Calculated properties

Within GFN1-xTB (tight binding), SiGe in Ama2 (+1% uniaxial strain along [010]) is found to have an atomic volume of 23.2 A^3/atom.

trigonal In3GaSe3S in P3m1 was studied in PET-MAD-S 1.6+D3(BJ) (machine-learned potential), where its bulk modulus B_0 equals 31 GPa.

MgO in Fm-3m was studied in GGA-PBEsol, where its computed bandgap energy equals 4.76 eV. As measured, it has a band gap of 7.8 eV (rock-salt, approximate).

monoclinic yttrium scandium indium nitride Y6ScInN8 in C2/m was studied in PET-MAD-S 1.6 (machine-learned potential) (remark: without LO-TO splitting), where its highest optical phonon frequency at Γ equals 579 cm⁻¹.